Within r2SCAN on HSE06 geometries, a V_N-V_Ga pair in wurtzite gallium nitride [P6₃mc, #186] (q = +2, S = 1, approx. Cs point group) is found to have a total gallium spin population of -0.04 electrons and a total nitrogen spin population of 2.03 electrons. Within r2SCAN+rVV10, GeH4 adsorbed on hydroxylated anatase TiO2(001), with 4.7 terminal OH per nm² (coverage 0.78 per nm², intact) (remark: the real surface's reconstruction is left out) is found to have a slab deformation energy of 0.00 eV, a ΔE_def of the adsorbate of 0.00 eV, an adsorbate-slab interaction energy, excluding deformation energies of -0.26 eV, a nonlocal dispersion component of E_ads of -0.15 eV, a change in zero-point vibrational energy on adsorption of 0.03 eV and a highest harmonic wavenumber of the adsorbate of 2176 cm-1. An In_Al center in nickel monoaluminide (NiAl) [Pm3̄m, #221] was studied in r2SCAN meta-GGA (remark: not checked against measurements), where its formation energy relative to the most stable In site in the extreme Ni-rich limit, where a native defect has zero formation energy equals 0.00 eV, its formation energy relative to the most stable In site in the extreme Al-rich limit, where a native defect has zero formation energy equals 0.00 eV and its E_f − E_f,min for In sites at mid-range chemical potentials equals 0.00 eV. Within HISS + one-dimensional multiphonon theory with HSE06 coupling, an Al_C center in carbon (C) [Fd3̄m, #227] (spin state with total moment 1 μB for defect charge 0 and 0 μB for defect charge -1) (remark: from an extrapolated curve; other routes probably dominate; such values missed their lab check badly, and real capture can be far faster) is found to have a hole capture cross section by direct multiphonon emission at 300 K for the defect in charge state -1 of 2.5e-15 cm². Within HSE06 hybrid DFT, a Hᵢ-Pd_Si pair in diamond cubic silicon [Fd3̄m, #227] (charge 0, spin 1/2, about C1 symmetry, nucleus: Pd with 1 H at 1.66 Å and 4 Si at 2.33 to 2.44 Å, part of the defect, 2.41 Å from the atom with the most spin) is found to have a N↑ − N↓ in the atom's Voronoi cell of 0.185 electrons, a PAW-sphere p spin population of the atom of 0.034 electrons and a d-orbital spin population in the atom's PAW sphere of 0.057 electrons. A Naᵢ center in α-quartz silica (spin state with total moment 0 μB for defect charge +1 and 1 μB for defect charge 0) was studied in DD-r2SCAN (remark: one charge is never the lowest (negative U)), where its mass-weighted displacement ΔQ between charge states +1 and 0 equals 7.66 amu^½ Å and its largest single-atom relaxation between charge states +1 and 0 equals 0.80 Å. A V_Se-P_Se pair in 2H-tungsten diselenide [P6₃/mmc, #194] (2H polytype, at the measured lattice, charge -1, atom: P with 3 W at 2.42 to 2.46 Å, part of the defect) was studied in r2SCAN meta-GGA, where its ground-state partial charge on phosphorus from Bader analysis equals -0.59 e. a free-standing (001) film of 6 cation layers cut from tetragonal (P42/nmc) HfO2 (indexed on a 3.6 × 3.6 × 5.2 Å cell, with 2 × (O replaced by NH) on each face per 25 Å² cell) was studied in r2SCAN+rVV10 (remark: not checked against measurements; it may have no barrier to the lower form; only metastable), where its surface energy σ (mean of both faces, relative to the crystal and free NH3 and H2O at 0 K) equals 3.14 J/m2, its E − E_ref (ref.: bulk monoclinic P21/c with isolated NH₃ and H₂O at 0 K) equals 959.3 meV per cation, its reaction energy relative to the bare film per O replaced by NH, with NH₃ consumed and H₂O released (negative if favorable) equals 1.087 eV and its energy relative to the most stable structure found for this film equals 28 meV per cation. the gas-phase dipolar dissociation e⁻ + AgCl(CO) → AgCl⁻ + CO⁺ + e⁻ was studied in B2GP-PLYP-D3(BJ)//ωB97X-D3(BJ) (remark: not checked against measurements), where its thermochemical threshold at 0 K equals 13.67 eV. Within transition-state theory on r2SCAN+rVV10, the reaction Mo(CO)6 → Mo(CO)5* + CO* at a full inhibitor layer of butyltrihydroxysilane (bound by Si(nBu)(OH)3 → SiC4H11O3* + ½ H2; 5.4 per nm²) on bare W(110) slab (10 Pa gas pressure, 1.48 nm² cell) (remark: not checked against measurements; a structure isn't fully relaxed; from a constrained structure, not a true saddle; the inhibitors move aside, over an unknown barrier; with estimated vibrations) is found to have a log10 of the attempt frequency for reaction from the adsorbed state in s⁻¹ at 250 °C of 10.0 and a lg(k/s⁻¹) for the reaction starting from the adsorbed state, 250 °C of -66.5. an Si atom dissolved interstitially in amorphous TaN (relaxed from the largest voids, site-averaged) was studied in PBEsol on r2SCAN geometries (remark: the same calculation in r2SCAN missed its lab check; a learned potential made the glass; the glass settled further at some sites; a lower path may be missing; single hops understate the barrier to diffusion), where its E_m of the easiest single hop equals 1.66 eV and its formation energy of the saddle-point configuration of the lowest-barrier hop, with μ_Si = E(bulk Si) equals 1.86 eV. Within r2SCAN meta-GGA, an O atom (bonded to 4 In; 3.79 Å from the defect) at interstitial H (charge -1; as a hydroxyl; nearest metals In at 2.6 Å, Zn at 2.6 Å, In at 2.7 Å, In at 2.8 Å and Zn at 2.9 Å) in amorphous In-Ga-Zn oxide (In:Ga:Zn = 10:1:1) (remark: not checked against measurements; a learned potential made the glass; it may ionize in a larger cell; metals trap two of the electrons, and in HSE06 such forms are almost never as stable as charge +1; without the cell's charged background, about 0.2 eV higher per unit of positive charge; with the core hole its sign may differ) is found to have an initial-state O 1s core-level shift (CLS) from the mean O binding energy in the defect-free film of 0.26 eV and a defect-induced initial-state shift in the O 1s binding energy of the same atom of 0.08 eV. Within DD-RSH-CAM, interstitial B in 2H-WS2 [P63/mmc] (remark: a lower state may be missing; a further charge may be stable; this method missed its lab check) is found to have a highest thermodynamically stable charge state of 1 e. Within DFT-LDA, vacancy-compensated Sc-doped Pca2₁ ZrO₂, Sc on 6.25% of cation sites and vacancies on 1.56% of O sites (-2% biaxially strained (111) film, disorder represented by a single Zr₃₀Sc₂O₆₃ SQS, concerted polarization flip along the tetragonal pathway) (remark: the same calculation in r2SCAN+rVV10 missed its lab check; probably an upper bound; real films switch at far lower fields) is found to have an E_c,int from the path's maximum slope, forward direction of 8.5 MV/cm and an intrinsic coercive field from max. dE/dP along the path, backward switching of 10.2 MV/cm. zinc-blende-type Ga₀.₇₅Sc₀.₂₅N alloyed with Al at a cation fraction of 33.3% (zero stress, one Ga₂₀Al₁₆Sc₁₂N₄₈ special quasirandom structure (SQS)) was studied in r2SCAN+rVV10, where its volume per cation equals 23.41 Å³. gaseous CH2BrI (name: bromoiodomethane) was studied in binary-encounter-Bethe (BEB) theory on Hartree-Fock orbitals with an ωB97M-V threshold (remark: not checked against measurements), where its electron-impact total ionization cross section (TICS) at 70 eV equals 11.7 Å², its electron-impact total ionization cross section (TICS) at 100 eV equals 10.8 Å², its electron-impact total ionization cross section (TICS) at 200 eV equals 8.06 Å², its electron-impact total ionization cross section (TICS) at 500 eV equals 4.50 Å² and its electron-impact total ionization cross section (TICS) at 1000 eV equals 2.67 Å². Within HSE06 hybrid DFT, a Si dangling bond (backed by three Si, a model of the Pb1 centre) near the interface of nitrided SiO2 on Si(001) (0.6 Å into the Si from interface 2) (remark: one site in one model; one charge is only metastable; this method failed its lab check) is found to have a thermodynamic transition level ε(+1/0) relative to the Si valence band maximum of -0.12 eV. Within PBE0-D3(BJ), the gas-phase reaction [Be(OH)2]2 → 2 Be(OH)2 (remark: not checked against measurements) is found to have a 298 K dissociation enthalpy of 217.2 kJ/mol and a reaction entropy ΔS_r (298 K, 1 bar) of 177 J/(mol K). the dissociative attachment process e + HfCl₄(C₂H₄) → Cl + HfCl₃(C₂H₄)⁻ in the gas phase was studied in ωB97M-V//ωB97X-D3(BJ) (remark: not checked against measurements), where its thermochemical threshold at 0 K equals 1.71 eV. Within HSE06 on r2SCAN+rVV10 geometries, polar orthorhombic (Pca21) Hf0.5Zr0.5O2 with Sc on 6.25% of the cation sites, compensating vacancies on 1.56% of the O sites and uncompensated vacancies on 1.56% of the O sites (stress-free, one quasi-random Hf15Zr15Sc2O62 cell, uniform polarization reversal through the tetragonal structure) (remark: not checked against measurements) is found to have a polarization switching barrier of 38.0 meV per formula unit. A random atom in amorphous InGaZnO₄ with a low mass density of 5.53 g cm⁻³ (in the absence of defects) was studied in r2SCAN ΔSCF (remark: not checked against measurements; a learned potential made the glass), where its relative O 1s binding energy (O mean in the defect-free film set to zero), mean across the 4 sites with 1 Ga + 3 Zn coordination equals 0.18 eV, its relative O 1s binding energy (O mean in the defect-free film set to zero), mean across the 4 sites with 2 In + 1 Ga coordination equals -0.09 eV, its site-averaged O 1s CLS in 2 In + 1 Ga + 1 Zn coordination (5 sites, site BE minus mean O BE in the defect-free film) equals 0.17 eV, its relative O 1s binding energy (O mean in the defect-free film set to zero), mean across the 5 sites with 2 In + 2 Zn coordination equals -0.24 eV, its mean O 1s core-level binding-energy shift over the 4 sites bonded to 4 In (relative to the O mean in the defect-free film) equals -0.11 eV and its relative O 1s binding energy (O mean in the defect-free film set to zero), mean across the 6 sites with 1 In + 2 Ga coordination equals 0.13 eV. Within r2SCAN ΔSCF on HSE06 geometries, an O atom (bonded to 2 Si at 1.62 Å with an angle of 126°; 2.5 Å from the defect's centre; 2.5 Å into the amorphous SiO2 from the Si/SiO2 interface at the channel's upper face) at an O vacancy (charge 0; 2.5 Å into the amorphous SiO2 from the Si/SiO2 interface at the channel's upper face) in a stack of HfO2/SiO2 on Si(110) (remark: atoms' shifts narrowly missed their lab check; one small model of the interface) is found to have a shift in the oxygen 1s binding energy from its average in the interior of the amorphous SiO₂ on the channel's upper face in the structure without the defect of -0.23 eV. wurtzite AlN with 16.7% Zn and 16.7% Si on the cation sublattice ((0001) film, biaxial strain ε = -1%, one Al₃₂Zn₈Si₈N₄₈ quasirandom cell, no domain walls) was studied in GGA-PBEsol (remark: not checked against measurements), where its second-order elastic constant C11 equals 377 GPa, its second-order elastic constant C12 equals 147 GPa, its second-order elastic constant C13 equals 108 GPa, its second-order elastic constant C33 equals 388 GPa and its second-order elastic constant C44 equals 97 GPa. Within GGA-PBEsol, rutile TiO2 with 2 Dy for Ti and 1 O vacancy in 16 formula units (lowest arrangement found, stress-free, space group P1, the ideal rutile cell's axes a ≤ b) (remark: the same calculation in PBEsol on the r2SCAN+rVV10 structure missed its lab check; the rutile cell is partly reconstructed; the rutile cell can't hold a distortion that may lower it) is found to have an ε_∞ along a of 6.21, an ε_∞ along b of 6.12 and a c-axis electronic dielectric constant of 7.07. A Cl atom (in Cl3MoO; bonded to Mo, and to Ir of the surface; Cl-Mo 2.51 Å, Cl-surface Ir 2.40 Å) of reacted MoOCl4 (split into Cl3MoO (on Ir) and Cl (on Ir)) on Ir(111) (clean surface) (adsorbed at an areal density of 0.98/nm²) was studied in RPBE ΔSCF on r2SCAN+rVV10 geometries (remark: its lab check passed, but had no case like this; other products may be lower), where its binding energy E_b of the chlorine 2p3/2 level with respect to the Fermi energy after calibration to one experimental line equals 198.27 eV. A Cl_O-Cl_O pair in alpha-alumina (charge 0, atom: Al with 4 O at 1.78 to 1.93 Å and 2 Cl at 2.28 to 2.30 Å, 2.3 Å from the defect) was studied in PBEsol ΔSCF on r2SCAN geometries (remark: such values missed their lab check, which had only other elements; less sure, as charge may have moved towards the hole), where its binding-energy shift of the Al 2p photoemission peak from its position in the defect-free material equals 0.13 eV. gaseous ReMe3 (name: trimethylrhenium) was studied in ωB97M-V//ωB97X-D3(BJ), where its cation energy change on optimisation from the neutral molecule's geometry equals -0.09 eV and its energy change of the anion on relaxation from the neutral geometry equals -0.51 eV. the reaction dmpd* → CH3C(CH)CHC(CH2)CH3* + H* on Ru(10-15) (dmpd: 2,4-dimethylpentadienyl) was studied in RPBE//rev-vdW-DF2 (remark: not checked against measurements), where its energy of reaction with all species adsorbed separately equals 0.62 eV. La-doped polar orthorhombic (Pca2_1) ZrO₂ with La on 6.25% of cation sites, compensating vacancies on 1.56% and uncompensated vacancies on 1.56% of the O sites (cell relaxed to zero stress, single Zr₃₀La₂O₆₂ SQS, all units switched together via the tetragonal structure) was studied in r2SCAN+rVV10 (remark: an electronic state is unsure), where its transition-state volume per cation equals 34.61 Å³ and its computed VBM–CBM gap (at the transition state) equals 0.73 eV. Within r2SCAN meta-GGA, an O atom (bonded to 3 In and 1 Zn; 3.70 Å from the defect) at interstitial H (charge -1; as a hydroxyl; nearest metals Zn at 2.3 Å, Zn at 2.4 Å, Zn at 2.5 Å, In at 2.5 Å and Zn at 2.7 Å) in amorphous 2:1:3 indium-gallium-zinc oxide (remark: not checked against measurements; a learned potential made the glass; it may ionize in a larger cell; metals trap two of the electrons, and in HSE06 such forms are almost never as stable as charge +1; includes a lasting rearrangement of the glass; without the cell's charged background, about 0.2 eV higher per unit of positive charge; with the core hole its sign may differ) is found to have an initial-state O 1s core-level shift (CLS) from the mean O binding energy in the defect-free film of -0.01 eV and a defect-induced initial-state shift in the O 1s binding energy of the same atom of 0.02 eV. cubic rocksalt (B1) ZnO with 25% magnesium substitution on the cation sublattice (zero stress, one Zn₃₆Mg₁₂O₄₈ special quasirandom structure (SQS)) was studied in HSE06 on r2SCAN+rVV10 geometries (remark: not checked against measurements), where its ΔE_VBM with respect to the wurtzite phase (aligned at anion sites) equals 0.26 eV and its conduction band minimum relative to that of the wurtzite phase, anion-aligned equals 0.51 eV. the gas-phase dissociative electron attachment e⁻ + Rh(hfac) → Rh + hfac⁻ (hfac: hexafluoroacetylacetonato) was studied in B2GP-PLYP-D3(BJ)//ωB97X-D3(BJ) (remark: not checked against measurements; a ground state's spin is unsure; an atom's spin-orbit lowering may be too small), where its thermochemical threshold at 0 K equals -0.29 eV.